{"formula": "Ag5Al4", "sg": "P-1", "case": "+0.75% uniaxial strain along [001]", "xc": "AM05", "mean density of states in a window of roughly ±0.2 eV centred on EF [states/eV per atom]": 0.218}
{"formula": "MnCu4S5", "sg": "I-4", "case": "+1% biaxial strain in the (001) plane", "xc": "PBEsol", "average volume per atom [Å³/atom]": 17.0}
{"formula": "GaAl4Sb5", "sg": "I-4m2", "xc": "r2SCAN", "isotropic aggregate VS [km s⁻¹]": 2.725, "Debye temperature ΘD from the average sound velocity [K]": 291.9}
{"formula": "trigonal HgZnMg4As4", "sg": "P3m1", "xc": "LDA", "spectral reflectance at 589 nm [%]": 45.06, "n at 589 nm": 4.554, "k at 589 nm": 1.520, "n at 193 nm": 0.885, "k at 193 nm": 2.413}
{"formula": "monoclinic Ta2YLaO8", "sg": "C2", "xc": "r2SCAN", "formation energy per atom [eV/atom]": -3.57}
{"formula": "tetragonal Ga2CuTlTe4", "sg": "I-42m", "xc": "r2SCAN", "average volume per atom [Å³/atom]": 32.8}
{"formula": "PbHg2ZnSe4", "sg": "R3m", "xc": "mBEEF", "calculated Eg [eV]": 0.39}
{"formula": "trigonal germanium carbide (GeC)", "sg": "P3m1", "xc": "PET-OMat-S (machine-learned potential)", "average volume per atom [Å³/atom]": 13.1}
{"formula": "Cr6InP", "sg": "Pm-3", "case": "on the lattice of Cr6AlP", "xc": "PBEsol", "VRH Poisson's ratio": 0.303, "longitudinal sound velocity vl (polycrystalline) [km s⁻¹]": 7.621, "isotropic aggregate VS [km s⁻¹]": 4.053, "Debye temperature ΘD from the average sound velocity [K]": 602.7}
{"formula": "TaTi2Se6", "sg": "C2/m", "xc": "optB88-vdW", "mean density of states in a window of roughly ±0.2 eV centred on EF [states/eV per atom]": 0.441}
{"formula": "monoclinic ordered TaW0.25Mo0.75", "sg": "C2/m", "xc": "WC", "mean density of states in a window of roughly ±0.4 eV centred on EF [states/eV per atom]": 0.773}
{"formula": "orthorhombic MoAsP", "sg": "Pca21", "case": "+2% (001) biaxial strain", "xc": "HSE06", "mean density of states in a window of roughly ±0.4 eV centred on EF [states/eV per atom]": 0.150, "E(ε) − E(0) [meV per atom]": 13.98, "average in-plane stress (tensile positive) [GPa]": 6.945}
{"formula": "monoclinic Sn3TiSSe7", "sg": "Pm", "case": "biaxially strained by -2.4% in the (001) plane, cell otherwise fixed", "xc": "rev-vdW-DF2", "mean density of states in a window of roughly ±0.4 eV centred on EF [states/eV per atom]": 0.318, "E(ε) − E(0) [meV per atom]": 11.51, "average in-plane stress (tensile positive) [GPa]": -3.228}
{"formula": "monoclinic MoCrSrO6", "sg": "Cm", "xc": "HSE06", "largest on-site spin moment [Bohr magnetons]": 1.824}
{"formula": "triclinic Sn4Cd4PNAs6", "sg": "P1", "xc": "SevenNet-0+D3(BJ) (machine-learned potential)", "softest optical mode frequency at q = 0 (negative if unstable) [cm⁻¹]": 29.42}
{"formula": "orthorhombic Al2Fe3Mn", "sg": "Cmmm", "case": "external pressure of 8 GPa", "xc": "LDA", "mean density of states in a window of roughly ±0.2 eV centred on EF [states/eV per atom]": 0.969, "degree of spin polarisation around EF [%]": 40.02, "largest on-site spin moment [Bohr magnetons]": 1.271}
{"formula": "trigonal GaAl6ScAs8", "sg": "P3m1", "xc": "PBEsol", "remark": "doubtful", "electron effective mass m* [m₀]": 1.36}
{"formula": "Co2NiIrAl4", "sg": "Pmm2", "xc": "HISS", "magnetic moment [μB per atom]": 0.27}
{"formula": "Cu3AsSe4", "sg": "P-43m", "xc": "r²SCAN+D3(BJ)", "mean density of states in a window of roughly ±0.2 eV centred on EF [states/eV per atom]": 0.369}
{"formula": "tetragonal carbon diselenide (CSe2)", "sg": "P42/mnm", "case": "2 GPa, relaxed from P42/mnm", "xc": "HSE06+D3", "calculated Eg [eV]": 2.45}
{"formula": "MnFe4Al3", "sg": "P4/mmm", "xc": "LDA", "remark": "doubtful", "softest optical mode frequency at q = 0 (negative if unstable) [cm⁻¹]": 135.1}
{"formula": "C10H12Cl2CuN4O2", "sg": "P-1", "xc": "rVV10", "calculated Eg [eV]": 0.67}
{"formula": "tetragonal Mn5Hf4Y", "sg": "P4/mmm", "xc": "r2SCAN", "average volume per atom [Å³/atom]": 17.7}
{"formula": "trigonal Sn4HfS8Se2", "sg": "P3m1", "xc": "rev-vdW-DF2", "calculated Eg [eV]": 0.52}